Calculated properties

r²SCAN on HSE06 geometries gives a Mn-on-Y substitution in cubic yttrium(III) oxide in Ia-3 (charge +1, spin 3/2, on the Y site with 6 O at a mean 2.28 Å, about S6 symmetry, nucleus: Mn with 6 O at 1.99 to 2.00 Å, part of the defect and with the most spin) (remark: transition-metal guests' couplings missed their lab check; the orbital term is left out, and may be large) an isotropic ⁵⁵Mn hyperfine coupling a of -108 MHz and an axial ⁵⁵Mn hyperfine coupling b (A∥ = a + 2b) of 6.09 MHz.